Calculated properties

Ba2Sr2Ca2H7Cl4F [Pmm2] by r²SCAN → E_hull (compound itself excluded from the hull) 39 meV per atom
Ca7Mn8Si17O48 [P1] by r2SCAN+U → E_hull (compound itself excluded from the hull) 44 meV per atom